Simulation summary

## Cu2RuPtZn (C2)
HSE06 results
calculated band gap: 0.0 eV

## (100) LaRh2Ti2 surface (#139), 4.3 Å thick
r2SCAN+D3(BJ)-ATM+SOC results
surface energy: 1.8 J/m²

## TaMoRhCo (Fmmm)
PBEsol results
density of states within about 0.4 eV of the Fermi level: 0.864 states/eV per atom
shear modulus (Hill average): 88.52 GPa
Young's modulus (Hill average): 239.2 GPa
highest zone-centre vibration of the computed cell: 259.5 cm⁻¹
energy of mixing from Mo2RhCo and Ta2RhCo in the Pmmm structure: -12.46 meV/atom
Poisson's ratio (Hill average): 0.351

## Ga4Al3N5P2 (Cm), neutral Ga vacancy (site 2 of 4), 28-atom cell
PBEsol results
remark: doubtful: the moment doesn't fit the electron count, so bands are partly filled on this k-mesh
net spin moment of the cell: 1.874 μB
largest spin moment on one atom: 0.404 μB

## KAuC2 (P4/mmm), (110) surface, 6.0 Å film
HSE06 results
mean distance to the nearest neighbour: 1.876 Å
distance between the film's outermost nuclei: 3.111 Å
shortest distance between two atoms: 1.236 Å

## (11-20) BeCdTe3Zn surface (#156), 8.5 Å thick
mBEEF results
remark: doubtful: it includes the strain energy of another functional's geometry
surface energy: 0.2 J/m²

## (010) BiInS2 surface (#12), 3.7 Å thick
HSE06 results
ionization energy: 5.7 eV

## AlPt2Ti (#123)
HISS+SOC results
density of states within about 0.2 eV of the Fermi level: 0.376 states/eV per atom
mean Fermi velocity: 4.962 10⁵ m/s

## ScFeAl (Amm2), neutral Sc vacancy (next to 5 Al, 7 Fe and 4 Sc), 36-atom cell
r2SCAN+rVV10 results
density of states within about 0.4 eV of the Fermi level: 0.671 states/eV per atom
spin polarisation near the Fermi level: -31.36 %
net spin moment of the cell: 21.71 μB
largest spin moment on one atom: 2.590 μB

## (110) Ru5ScZr4 surface (#123), 4.6 Å thick
PBEsol results
work function: 4.1 eV

## Fe3Al2B2 (Cmmm), (100) surface, 5.8 Å film
SevenNet-0 (machine-learned potential) results
surface energy: 2.5 J/m²

## MgAc2NiO6 (Fm-3m), N substituting for O, 1 in 24
r2SCAN results
lattice constant a: 7.825 Å
mean distance from the doped site to its 2 nearest neighbours: 1.962 Å
change in volume per atom: 0.392 %

## HgKSnTe4Tl (#23)
LDA results
volume: 30 Å³ per atom

## MgSO4 (Pmn21), neutral O vacancy (site 1 of 3), 24-atom cell, from the pure elements
r2SCAN+D3(BJ)-ATM results
formation energy: 3.0 eV

## Al2HgS4 (#82), substitutional Ge on the Al site (site 2 of 2), 1 in every 16 substituted
HSE06 results
calculated widest gap near the Fermi level: 2.199 eV
calculated gap between filled and empty levels: 0.759 eV
net spin moment of the cell: 1 μB
largest spin moment on one atom: 0.180 μB

## CaPtSiGe2 (I4mm), La substituting for Ca, 20% La
rev-vdW-DF2 results
density of states within about 0.4 eV of the Fermi level: 0.325 states/eV per atom